We ran r²SCAN+D3(BJ) on Pt$_2$S$_6$V (C2/m) and found that its V-site bond length averaged over the 6 nearest neighbours is 2.393 Å.
When Hf4NbVC6 (C2/m) is calculated with r²SCAN, the V-site bond length averaged over the 6 nearest neighbours is 2.200 Å.
We ran rVV10 on HfS$_8$SnV$_2$ (P2/m) and found that its V-site bond length averaged over the 6 nearest neighbours is 2.427 Å.
We ran r²SCAN on NbWVC3 (Cm) and found that its V-site bond length averaged over the 6 nearest neighbours is 2.194 Å.
When gallium vanadate (GaVO$_4$) (P2/c) is calculated with HSE, the V-site bond length averaged over the 6 nearest neighbours is 1.875 Å.